Simulation summary

WMoTe4 (space group Cm), sheet, 1 layer
functional: HSEsol
conduction band minimum below the vacuum level: 3.74 eV

Mg2STe (space group Cm), (010) surface, 6.5 Å film
functional: PW91
conduction band minimum below the vacuum level: 3.30 eV

Li$_3$Bi (space group P6$_3$/mmc), (0001) slab, 8.5 Å film
functional: PBE
conduction band minimum below the vacuum level: 2.10 eV

ZrO$_2$ (space group Pca2$_1$), (010) slab, 15.2 Å film
functional: HSE06@PBE
conduction band minimum below the vacuum level: 3.01 eV
measured: ZrO2 (phase not stated): electron affinity = 2.5 eV

Zr$_4$CP$_4$ (space group I4/mmm), (100) slab, 9.2 Å film
functional: HSE06+D3(BJ)
conduction band minimum below the vacuum level: 4.33 eV

Mg2OsH6 (space group Fm-3m), (111) surface, 7.6 Å film
functional: SCAN
conduction band minimum below the vacuum level: 1.66 eV

GeSiO$_4$ (space group Cmmm), (010) slab, 15.3 Å film
functional: PBEsol
conduction band minimum below the vacuum level: 5.38 eV

SnSi3CGe3 (space group Cm), (010) surface, 3.8 Å film
functional: PBE
conduction band minimum below the vacuum level: 4.37 eV

brookite TiO$_2$ (space group Pbca), (010) slab, 13.9 Å film
functional: optB88-vdW
conduction band minimum below the vacuum level: 5.56 eV
measured: TiO2 (rutile, P42/mnm): electron affinity = 4 eV

B2NP (space group P3m1), (11-20) surface, 5.8 Å film
functional: PBE
conduction band minimum below the vacuum level: 4.40 eV

4H-SiC, (10$\bar{1}$0) slab, 8.0 Å film, hydrogen-capped
functional: PBE
conduction band minimum below the vacuum level: 1.95 eV

GeSi$_5$ (space group I$\bar{4}$m2), (100) slab, 5.8 Å film, hydrogen-capped
functional: PBEsol
conduction band minimum below the vacuum level: 3.40 eV

MgGeP2 (space group I-42d), (110) surface, 6.1 Å film
functional: r2SCAN
conduction band minimum below the vacuum level: 4.68 eV

Ga2Al3P4As (space group Cm), (010) surface, 5.8 Å film
functional: revPBE
conduction band minimum below the vacuum level: 4.92 eV

LiAlO2 (space group P41212), (001) surface, 7.9 Å film
functional: WC
conduction band minimum below the vacuum level: 2.57 eV

Al$_3$PAs$_2$ (space group P3m1), (11$\bar{2}$0) slab, 9.9 Å film
functional: r²SCAN+D3(BJ)
conduction band minimum below the vacuum level: 4.48 eV